Simulation summary

r2SCAN+rVV10 predicts that the reaction O-AlBr2* + H → O-AlBr* + HBr (ligand's removal by a hydrogen atom; following O-H* + AlBr3 → O-AlBr2* + HBr; the grafted Al is bonded to one O and one OH of the surface) on α-cristobalite SiO2(101) with 4.9 single silanols per nm² (1.63 nm² cell) (remark: charges from the smooth valence density) has a Bader charge of the reacting Al atom at the transition state of 1.95 e, a Bader charge of the reacting Br atom at the transition state of -0.32 e and a Bader charge of the reacting H atom at the transition state of 0.07 e. CCSD(T)//ωB97X-D3(BJ) gives the gas-phase ion-pair formation e⁻ + BMe2(NH3) → BMe(NH3)⁺ + CH3⁻ + e⁻ (remark: not checked against measurements) a thermochemical threshold energy at 0 K of 9.46 eV. scalar-relativistic Hartree-Fock gives a single gas-phase pair of neutral B and Rb atoms (lowest-lying state found, measured from the free-atom dissociation limit) (remark: not checked against measurements) an interaction energy (1.5 Å apart) of 7.853 eV, an interaction energy (1.6 Å apart) of 5.866 eV, an interaction energy (1.8 Å apart) of 3.242 eV, an interaction energy (2 Å apart) of 1.615 eV, an interaction energy (2.2 Å apart) of 0.627 eV and an interaction energy (2.4 Å apart) of 0.086 eV. r2SCAN+rVV10//rev-vdW-DF2 predicts that MoF$_{2}$(ads) → MoF(ads) + F(ads) on Mo(110) at an I precoverage of 6.2 nm⁻² (surface cell area 1.12 nm²) (remark: the same calculation in rev-vdW-DF2 missed its lab check on clean surfaces' barriers; the saddle has no imaginary mode on a rigid slab) has an activation barrier from the adsorbed reactant of 0.48 eV, a reverse activation barrier from the separately adsorbed products of 0.62 eV and an energy of the transition state less that on the clean surface, both relative to the gas of 0.94 eV. r2SCAN+rVV10//rev-vdW-DF2 gives HCl adsorbed on Al-terminated Al3Ti(110) (remark: the same calculation in rev-vdW-DF2 missed its lab check on binding energies) a harmonic free energy of adsorption at 10 Pa (200 °C) of 0.68 eV, a harmonic free energy of adsorption at 10 Pa (300 °C) of 0.87 eV and a harmonic free energy of adsorption at 10 Pa (400 °C) of 1.05 eV. optB88-vdW//rev-vdW-DF2 gives the CuAl$_{2}$(001) surface reaction C$_{2}$H$_{2}$* → CHC* + H* (θ phase, Al-terminated slab, 13.7 at./nm² of preadsorbed O) (surface cell area 1.46 nm²) (remark: the same calculation in rev-vdW-DF2 missed its lab check on clean surfaces' barriers; the surface itself rearranges; the layer rearranges into a lower form than its reference; the layer has a lower arrangement that the search missed; counts from the reactant's rearranged layer; may include a further rebuilding of the surface) a reverse activation barrier from the separately adsorbed products of 2.36 eV. CCSD(T)//ωB97X-D3(BJ) gives the reaction FeF(CO)$_{2}$(g) + e⁻ → Fe(CO)$_{2}$⁺(g) + F(g) + 2e⁻ (remark: not checked against measurements; a ground state's spin is unsure; spin-contaminated) a thermochemical threshold energy at 0 K of 11.54 eV. r2SCAN+rVV10//rev-vdW-DF2 gives CH$_{2}$CHCH$_{2}$ adsorbed on δ-Ni$_{2}$Si(100) (b < a < c setting) with Ni termination (remark: the same calculation in rev-vdW-DF2 missed its lab check) a formation energy (against CH4(g) and H2(g)) of 2.17 eV.